According to r2SCAN, Pd2NbZr3 (P4/mmm) has a field gradient Vzz (Nb) of 8.47 ×10²¹ V/m², a field gradient's asymmetry (Nb) of 0.00, a quadrupole coupling size (Nb) of 65.6 MHz, a highest NQR line (Nb) of 10.9 MHz, a field gradient Vzz (Pd) of -5.11 ×10²¹ V/m² and a field gradient's asymmetry (Pd) of 0.00. At the r2SCAN+U+rVV10 level, MoRb2Br5Cl (Fmm2) shows a field gradient Vzz (Rb) of 1.31 ×10²¹ V/m², a field gradient's asymmetry (Rb) of 0.13, a quadrupole coupling size (Rb) of 4.23 MHz, a highest NQR line (Rb) of 2.12 MHz, a field gradient Vzz (Mo) of -13.4 ×10²¹ V/m² and a field gradient's asymmetry (Mo) of 0.23. According to r2SCAN, ZnNiSi (Pnma) has a field gradient Vzz (Ni) of 1.22 ×10²¹ V/m², a field gradient's asymmetry (Ni) of 0.33, a quadrupole coupling size (Ni) of 4.77 MHz, a highest NQR line (Ni) of 2.43 MHz, a field gradient Vzz (Zn) of 2.90 ×10²¹ V/m² and a field gradient's asymmetry (Zn) of 0.39. According to r2SCAN, YMg6Ni6 (Immm) has a field gradient Vzz (Y) of -0.82 ×10²¹ V/m² and a field gradient's asymmetry (Y) of 0.82. According to r2SCAN, GaCuAg2Se4 (I-4) has a field gradient Vzz (Cu) of -0.05 ×10²¹ V/m², a field gradient's asymmetry (Cu) of 0.00, a quadrupole coupling size (Cu) of 0.261 MHz, a highest NQR line (Cu) of 0.130 MHz, a field gradient Vzz (Ga) of -0.28 ×10²¹ V/m² and a field gradient's asymmetry (Ga) of 0.00. According to r2SCAN, Al2CuPd9 (P4/mmm) has a field gradient Vzz (Cu) of 0.18 ×10²¹ V/m², a field gradient's asymmetry (Cu) of 0.00, a quadrupole coupling size (Cu) of 0.946 MHz, a highest NQR line (Cu) of 0.473 MHz, a field gradient Vzz (Al) of -0.16 ×10²¹ V/m² and a field gradient's asymmetry (Al) of 0.00. At the r2SCAN+U+rVV10 level, CoAgKBr4 (I-4) shows a field gradient Vzz (Co) of 11.3 ×10²¹ V/m², a field gradient's asymmetry (Co) of 0.00, a quadrupole coupling size (Co) of 115 MHz, a highest NQR line (Co) of 24.6 MHz, a field gradient Vzz (Br) of 15.5 ×10²¹ V/m² and a field gradient's asymmetry (Br) of 0.61. According to r2SCAN+rVV10, UScK2Te4 (P2/m) has a field gradient Vzz (Sc) of 0.46 ×10²¹ V/m², a field gradient's asymmetry (Sc) of 0.86, a quadrupole coupling size (Sc) of 2.47 MHz and a highest NQR line (Sc) of 0.487 MHz. According to r2SCAN, In6Ni6Mg (Immm) has a field gradient Vzz (Mg) of -0.36 ×10²¹ V/m², a field gradient's asymmetry (Mg) of 0.54, a quadrupole coupling size (Mg) of 1.72 MHz and a highest NQR line (Mg) of 0.492 MHz. According to r2SCAN, Zn2SrNa2O4 (C2/m) has a field gradient Vzz (Na) of 2.00 ×10²¹ V/m², a field gradient's asymmetry (Na) of 0.24, a quadrupole coupling size (Na) of 5.04 MHz, a highest NQR line (Na) of 2.54 MHz, a field gradient Vzz (Sr) of -8.13 ×10²¹ V/m² and a field gradient's asymmetry (Sr) of 0.67. According to r2SCAN, ordered YNbGe0.5Si0.5 (P4mm) has a field gradient Vzz (Nb) of 0.87 ×10²¹ V/m², a field gradient's asymmetry (Nb) of 0.50, a quadrupole coupling size (Nb) of 6.74 MHz, a highest NQR line (Nb) of 1.10 MHz, a field gradient Vzz (Ge) of -0.26 ×10²¹ V/m² and a field gradient's asymmetry (Ge) of 0.00. According to r2SCAN+rVV10, Zn2PbRb2Se4 (C2/m) has a field gradient Vzz (Zn) of -3.81 ×10²¹ V/m², a field gradient's asymmetry (Zn) of 0.40, a quadrupole coupling size (Zn) of 11.3 MHz and a highest NQR line (Zn) of 3.28 MHz. According to r2SCAN+rVV10, CrCs2Se2S (C2/c) has a field gradient Vzz (Cs) of 8.08 ×10²¹ V/m², a field gradient's asymmetry (Cs) of 0.22, a quadrupole coupling size (Cs) of 0.670 MHz, a highest NQR line (Cs) of 0.143 MHz, a field gradient Vzz (Cr) of -5.80 ×10²¹ V/m² and a field gradient's asymmetry (Cr) of 0.10. At the r2SCAN+rVV10 level, SrRaAs6 (Cm) shows a field gradient Vzz (Ra) of -9.40 ×10²¹ V/m², a field gradient's asymmetry (Ra) of 0.78, a field gradient Vzz (Sr) of 2.20 ×10²¹ V/m², a field gradient's asymmetry (Sr) of 0.86, a quadrupole coupling size (Sr) of 16.2 MHz and a highest NQR line (Sr) of 2.53 MHz. According to r2SCAN, Al6Pd5Mg (Cmmm) has a field gradient Vzz (Mg) of -0.18 ×10²¹ V/m², a field gradient's asymmetry (Mg) of 0.12, a quadrupole coupling size (Mg) of 0.850 MHz and a highest NQR line (Mg) of 0.254 MHz. According to r2SCAN+U, NiSnS2O8 (C2/m) has a field gradient Vzz (Ni) of -2.20 ×10²¹ V/m², a field gradient's asymmetry (Ni) of 0.11, a quadrupole coupling size (Ni) of 8.61 MHz, a highest NQR line (Ni) of 4.32 MHz, a field gradient Vzz (Sn) of -7.69 ×10²¹ V/m² and a field gradient's asymmetry (Sn) of 0.06.